Calculated properties

near-interface V_O at the 4H-SiC(1-100)/SiO2 interface, a-SiO2 side, 0.3 Å from interface 2, site with 2 Si nearest neighbors by HISS (remark: one site in one model; a metastable level in HSE06; the same calculation in HSE06 missed its lab check) → Fermi level above the 4H-SiC VBM at which charge states +2 and +1 have equal formation energy 0.60 eV, Fermi level above the 4H-SiC VBM at which charge states +1 and 0 have equal formation energy 0.39 eV